First-principles data

Compound	Symmetry	System	Functional	Result
ordered Y₂S₀.₅Te₂.₅	C2/m, No. 12	-	optB88-vdW	density of states within about 0.2 eV of the Fermi energy 0.188 states/eV per atom
Hf₄NbC₄	I4/m, No. 87	(001) biaxial strain, ε∥ = -3%, ε⊥ = 0	DFT-LDA	density of states within about 0.2 eV of the Fermi energy 0.447 states/eV per atom
GdZnSi	P6̄m2, No. 187	-	GGA-PBEsol	density of states within about 0.2 eV of the Fermi energy 0.473 states/eV per atom; average band velocity magnitude at EF 4.686 10⁵ m/s; spin polarisation of the electronic states near the Fermi level -21.23 %; isotropic shear modulus μ (Hill approximation) 69.85 GPa; Young's modulus E in the Hill approximation 166.7 GPa; elastic stiffness c11 209.9 GPa
TaAlGe	I4mm, No. 107	in the unit cell of WAlGe	r2SCAN meta-GGA	density of states within about 0.2 eV of the Fermi energy 0.701 states/eV per atom; average band velocity magnitude at EF 4.002 10⁵ m/s
CoIr₃Ge₂	P6̄m2, No. 187	-	DFT-LDA	density of states within about 0.2 eV of the Fermi energy 0.636 states/eV per atom
FeIr₂Ge	Fm3̄m, No. 225	-	DFT-LDA	density of states within about 0.2 eV of the Fermi energy 1.493 states/eV per atom; average band velocity magnitude at EF 1.949 10⁵ m/s; spin polarisation of the electronic states near the Fermi level -64.74 %; maximum local spin moment 2.840 μ_B
TiVB₂	Amm2, No. 38	-	WC	density of states within about 0.2 eV of the Fermi energy 0.476 states/eV per atom; average band velocity magnitude at EF 3.609 10⁵ m/s
HgAsP	C2, No. 5	-3.6% strain along [010], no Poisson relaxation	GGA-PBEsol	density of states within about 0.2 eV of the Fermi energy 0.300 states/eV per atom; σ (uniaxial, tension positive) -4.838 GPa
NbFe2	Fd-3m	no spin	LAK	density of states within about 0.2 eV of the Fermi energy 1.430 states/eV per atom
Na₄SrCS	P6̄m2, No. 187	-	DFT-LDA	density of states within about 0.2 eV of the Fermi energy 0.227 states/eV per atom
palladium monotelluride	P6₃mc, No. 186	-	r2SCAN meta-GGA	density of states within about 0.2 eV of the Fermi energy 0.817 states/eV per atom; average band velocity magnitude at EF 5.576 10⁵ m/s; energy per atom referenced to the P63/mmc structure 201.4 meV/atom
ordered Hf₂Mo₀.₅W₀.₅Pb	P4/mmm, No. 123	(100) in-plane biaxial strain of +3%	rMS-RPBEl	density of states within about 0.2 eV of the Fermi energy 0.503 states/eV per atom
ScHfPt4Si2	Amm2	-	GGA-PBEsol	density of states within about 0.2 eV of the Fermi energy 0.318 states/eV per atom; isotropic shear modulus μ (Hill approximation) 87.54 GPa; Young's modulus E in the Hill approximation 230.5 GPa; Voigt-Reuss-Hill Poisson ratio ν_VRH 0.317; aggregate compressional wave velocity VP 4.816 km s⁻¹; transverse acoustic velocity vT in polycrystalline form 2.495 km s⁻¹
V₈Ag	I4/mmm, No. 139	-	r2SCAN meta-GGA	density of states within about 0.2 eV of the Fermi energy 1.031 states/eV per atom
CaRuCuSi₂	I4̄m2, No. 119	(001) in-plane biaxial strain of -1%	r2SCAN meta-GGA	density of states within about 0.2 eV of the Fermi energy 0.519 states/eV per atom; ⟨σ∥⟩ (tension positive) -1.659 GPa
V₂CoNiSi₂	P4̄m2, No. 115	(001) biaxial strain, ε∥ = +1%, ε⊥ = 0	mBEEF	density of states within about 0.2 eV of the Fermi energy 0.493 states/eV per atom; maximum local spin moment 0.673 μ_B